First-principles data

Within MACE-MPA-0 (machine-learned potential), Zr3La4O12 in R-3 (remark: without LO-TO splitting) is found to have a highest zone-center phonon frequency of 696 cm⁻¹. Within PET-OMat-S+D3(BJ) (machine-learned potential), SnSe2 in P42/mnm (remark: without LO-TO splitting) is found to have a highest zone-center phonon frequency of 202 cm⁻¹.